Computed values

| Crystal | Symmetry | System | Theory | Remark | Arsenic-75 hyperfine tensor eigenvalue with the smallest absolute value [MHz] | ⁷⁵As principal hyperfine coupling constant of intermediate magnitude [MHz] | ⁷⁵As principal hyperfine coupling constant of largest magnitude [MHz] |
|---|---|---|---|---|---|---|---|
| zinc-blende GaAs | F-43m | Ga on As's site next to Zn on Ga's site, charge 0, spin 1/2, about Cs symmetry, nucleus: As with 4 Ga at 2.45 to 2.46 Å, 4.02 Å from the atom with the most spin, mean of 2 alike | HSE | probably depends on the cell's size; the isotropic part lacks core polarization; in a test radical the isotropic part was over 25% off the all-electron value | 5.12 | 7.40 | 78.6 |
| InP | - | arsenic on the indium site, charge +1, spin 1/2, about Td symmetry, nucleus: As with 4 P at 2.45 to 2.47 Å, part of the defect, 2.45 Å from the atom with the most spin | HSE | the isotropic part lacks core polarization; in a test radical the isotropic part was over 25% off the all-electron value | 3176 | 3176 | 3176 |